Formula & Space group & Functional & Atomic volume [Å³ per atom] \\
\hline
RaNbO$_3$ & P6$_3$/mmc & r2SCAN+rVV10 & 14.9 \\